Calculated properties

| Crystal | Space group | System | Theory | Remark | Result |
|---|---|---|---|---|---|
| cubic V2Ho2O7 | Fd-3m | - | PBE+U | - | lattice parameter a 10.08 Å |
| tetragonal spinel zinc manganite | - | -1.2% uniaxial strain along [001] | DFT (PBEsol) | not the ground state | max. atomic spin moment ms 3.617 Bohr magnetons; strain energy per atom 0.600 meV atom⁻¹; uniaxial tensile stress (negative in compression) -1.332 GPa |